Computed values

Crystal  Symmetry  Functional  Result
Ba₄W₃S₇  Fm3̄m, no. 225  r2SCANh  average volume per atom 26.3 Å³ per atom
Mn₃Pt₄Al  P4/mmm, no. 123  r2SCAN meta-GGA  shear modulus 93 GPa; elastic modulus (E) 238 GPa